| Formula | Case | Functional | Remark | Molecular adsorption energy (negative if bound) [eV] |
|---|---|---|---|---|
| clean TiN(100) | tetrakis(dimethylamido)hafnium adsorbed on a full inhibitor layer of butanethiol (bound by BuSH → C4H9S* + ½ H2; 5.6 per nm²), less one molecule per cell,, 1.78 nm² cell | rev-vdW-DF2//r²SCAN+rVV10 | not checked against measurements; its electronic state is in doubt; the reference layer relaxed to a lower form | -0.54 |
| pristine W(110) | tetrakis(dimethylamido)hafnium adsorbed on a full inhibitor layer of benzotriazole (bound by benzotriazole → C6H5N3*; 2.0 per nm²), less one molecule per cell,, 1.48 nm² cell | optB88-vdW//r²SCAN+rVV10 | not checked against measurements | -1.83 |
| methylated amorphous SiO2 (a model of SiOCH), with 2.8 Si-CH3 and 1.4 OH per nm² | MoO2Cl2 adsorbed on a full inhibitor layer of bis(dimethylamino)dimethylsilane (bound by SiMe2(NMe2)2 + H* → SiC4H12N* + C2H7N; 0.7 per nm²), 1.45 nm² cell | rev-vdW-DF2//r²SCAN+rVV10 | not checked against measurements; one patch of a glass that a learned potential made; the slab may have a lower form | -0.43 |
| amorphous HfO2 with 6.7×10¹⁴ OH/cm² | bis(cyclopentadienyl)dimethylhafnium adsorbed on a full inhibitor layer of acetylacetone (enol) (bound by Hacac + OH* → C5H7O2* + H2O; 3.3 per nm²), less one molecule per cell,, 1.19 nm² cell | HSE06-D3(BJ)//r²SCAN+rVV10 | not checked against measurements; one patch of a glass that a learned potential made | -0.69 |
| bare Ru(0001) | tetrakis(ethylmethylamido)hafnium adsorbed on a full inhibitor layer of bis(dimethylamino)dimethylsilane (bound by SiMe2(NMe2)2 → SiC6H17N2* + ½ H2; 1.9 per nm²), less one molecule per cell,, 1.57 nm² cell | r²SCAN+rVV10 | not checked against measurements | -1.43 |
| pristine Mo(110) | tetrakis(dimethylamido)molybdenum adsorbed on a full inhibitor layer of acetylacetone (enol) (bound by Hacac → C5H7O2* + ½ H2; 3.3 per nm²), less one molecule per cell,, 1.54 nm² cell | rev-vdW-DF2//r²SCAN+rVV10 | not checked against measurements | -0.83 |
| amorphous Al2O3 with 7.2 OH per nm² | WF6 adsorbed on a full inhibitor layer of acetic acid (bound by AcOH + OH* → C2H3O2* + H2O; 5.4 per nm²), 1.11 nm² cell | ωB97M-V//r²SCAN+rVV10 | not checked against measurements; one patch of a glass that a learned potential made; the reference layer relaxed to a lower form; the slab has a lower form | -0.50 |
| non-crystalline Si3N4 with 4.3 surface NH2 and 4.3 surface NH per square nanometer | MoF6 adsorbed on a full inhibitor layer of acetic acid (bound by AcOH + NH2* → C2H3O2* + NH3; 4.3 per nm²), 1.16 nm² cell | optB88-vdW//r²SCAN+rVV10 | not checked against measurements; one patch of a glass that a learned potential made; the slab has a lower form | -0.70 |
| Si(100)-(2×1) with one Si–OH and one Si–H per dimer and all Si–OH sites along the same edge of the row | bis(ethylcyclopentadienyl)ruthenium adsorbed on a full inhibitor layer of (dimethylamino)trimethylsilane (bound by SiMe3(NMe2) + H* → SiC3H9* + C2H7N; 3.4 per nm²), 1.18 nm² cell | rev-vdW-DF2//r²SCAN+rVV10 | not checked against measurements; crowded by its periodic images | -0.60 |
| Cu2O(100) with 5.6 bridging OH per nm² (a model of copper's native oxide), carrying the product of RuCp2 → C10H9Ru* + H* (by C-H scission, and then H2O leaves to the gas, taking the surface's OH with it) | H2 adsorbed, 1.43 nm² cell | HSE06-D3(BJ)//r²SCAN+rVV10 | not checked against measurements; the precursor's own reaction is doubtful | -0.13 |
| amorphous TiO2 with 4.1×10¹⁴ OH/cm² | MoO2Br2 adsorbed, 1.46 nm² cell | r²SCAN+rVV10 | not checked against measurements; one patch of a glass that a learned potential made | -1.40 |
| amorphous InGaZnO4 with 6.9×10¹⁴ OH/cm² | MoO2Cl2 adsorbed on a full inhibitor layer of butanethiol (bound by BuSH + OH* → C4H9S* + H2O; 5.2 per nm²), less one molecule per cell,, 1.16 nm² cell | r²SCAN+rVV10 | not checked against measurements; one patch of a glass that a learned potential made; the slab has a lower form | -0.70 |
| pristine Cu(111) | (cyclopentadienyl)tris(dimethylamido)hafnium adsorbed on a full inhibitor layer of 1,3-dimethylimidazol-2-ylidene (bound by IMe → C5H7N2* + ½ H2; 3.4 per nm²), less one molecule per cell,, 1.48 nm² cell | rev-vdW-DF2//r²SCAN+rVV10 | not checked against measurements | -0.77 |